An N atom (bonded to 2 Si and Ge; one of 2 alike) of gaseous bis(bis(trimethylsilyl)amido)germanium (Ge(hmds)2) (isolated molecule) was studied in r²SCAN+rVV10, where its shortest bond length N-Si equals 1.75 Å, its longest bond length N-Si equals 1.76 Å and its bond length N-Ge equals 1.88 Å. Within r²SCAN+rVV10, a surface N atom (bonded to 3 Si; 1.6 Å below the surface's top heavy atom; one of 12 alike) of β-Si3N4(0001) with 6.0 Si-H and 6.0 NH per nm² is found to have a shortest bond length N-Si of 1.72 Å and a longest bond length N-Si of 1.73 Å.